rVV10+SOC predicts that hexagonal CsY2TlS4 in P-6m2, #187 (constrained to the CsY2TlSe4 lattice) has a minimum optical phonon frequency ω_min at the Γ point (imaginary modes negative) of 26.09 cm⁻¹.

r2SCAN gives stannite Cu2CdSnSe4 in I-42m, #121 (uniaxial [001] strain of +3%) an average transverse strain of -1.143 %.

PBEsol predicts that cubic Ta3Mo5 in Im-3m, #229 (constrained to the V3Mo5 lattice) has a density of electronic states g(E) within roughly 0.2 eV on either side of the Fermi level of 0.436 states/eV per atom.

HSE06 gives trigonal Mg5ZnO6 in P-3m1, #164 (+2.25% biaxial strain parallel to (0001), zero out-of-plane strain) a theoretical minimum vertical band gap of 5.059 eV.

r2SCAN gives trigonal NaKZnS2 in P3m1, #156 a mean atomic volume of 24.3 Å³/atom.

PBEsol gives tetragonal TiRhZn in P4mm, #99 a ρλ figure of merit for basal-plane transport of 14.38 10⁻¹⁶ Ω m², a c-axis resistivity–mean free path product of 188.1 10⁻¹⁶ Ω m², a VRH Poisson's ratio of 0.310, an isotropic aggregate V_P of 5.472 km/s, a speed of sound (shear waves, polycrystal) of 2.872 km/s and a Debye characteristic temperature from elastic data of 394.4 K.

rev-vdW-DF2 predicts that monoclinic InTaSe4 in P2/c, #13 (uniaxial [100] strain of +2%) has a density of electronic states g(E) within roughly 0.4 eV on either side of the Fermi level of 0.216 states/eV per atom.

vdW-DF-cx gives post-perovskite MgGeO3 (+2% biaxial strain parallel to (010), zero out-of-plane strain) a ΔE vs. the undeformed cell of 9.829 meV per atom and a mean biaxial stress (tension positive) of 8.617 GPa.

optB88-vdW gives rhombohedral CsAcTe2 in R-3m, #166 a mean atomic volume of 45.7 Å³/atom.

PET-OMAD-S (machine-learned potential) predicts that Au2GaAlO4 in Pmma has a bulk modulus B of 175 GPa.

PBEsol gives rhombohedral ScCuS2 in R3m, #160 a minimum optical phonon frequency ω_min at the Γ point (imaginary modes negative) of 84.70 cm⁻¹, an average high-frequency dielectric constant of 10.96, a mean κ_lat (T = 300 K) of 3.187 W m-1 K-1, an in-plane (⊥ c) lattice thermal conductivity at room temperature of 3.586 W m-1 K-1, a lattice thermal conductivity κ_L along c at room temperature of 2.389 W m-1 K-1 and an orientation-averaged phonon thermal conductivity at room temperature for isotopically pure material of 3.196 W m-1 K-1.

PBEsol gives cubic Ca2TiPbO6 in Fm-3m, #225 a CBM effective mass of 0.39 m0.

evGW0@r2SCAN predicts that monoclinic InAlBP3 in Cm, #8 (constrained to the InAlBAs3 lattice) has a theoretical energy gap of 1.53 eV.

r2SCAN predicts that monoclinic ScTaO4 in C2/c, #15 (under biaxial strain of -2.4% in the (001) plane) has a minimum optical phonon frequency ω_min at the Γ point (imaginary modes negative) of 126.1 cm⁻¹.

PBEsol gives SrYGa2 in Amm2 a mean atomic volume of 26.4 Å³/atom.

HSE06 predicts that CsLiSnBr4Cl2 in C2 has a theoretical minimum vertical band gap of 3.456 eV.

PBEsol gives zinc-blende InSb in F-43m (+3% biaxial strain in the (001) plane, other dimensions held) a ΔE vs. the undeformed cell of 16.95 meV per atom and a mean biaxial stress (tension positive) of 2.454 GPa.

SevenNet-l3i5 (machine-learned potential) predicts that Ba3Hf3Sb5P in Cm has a Hill shear modulus of 21.31 GPa, a VRH-averaged elastic modulus E of 55.56 GPa, a maximum phonon frequency at Γ (simulation cell) of 274.2 cm⁻¹, a ΔE_mix vs. R-3m BaHfP2 and R-3m BaHfSb2 of -20.94 meV per atom, a VRH Poisson's ratio of 0.304 and an isotropic aggregate V_P of 3.284 km/s.

r2SCAN gives rhombohedral BaSrTe2O8 in R-3, #148 a ΔE_f of -1.76 eV per atom.

PBEsol predicts that rhombohedral Mg3Sc2 in R-3m, #166 has a bulk modulus B of 43 GPa.

r2SCAN gives Ag2Cu5Al in I4/mmm a ΔE_f of 0.02 eV per atom.

HSE06+BSE gives Na2SrO2 in P-3m1 a refractive index at λ = 589 nm from the Bethe–Salpeter equation of 1.959.

PBEsol gives tetragonal Rb2TeCl4I2 in I4/m, #87 a CBM effective mass of 0.56 m0.

PET-OMat-S (machine-learned potential) gives trigonal LaYGa2Zn2 in P-3m1, #164 a minimum optical phonon frequency ω_min at the Γ point (imaginary modes negative) of -74.72 cm⁻¹.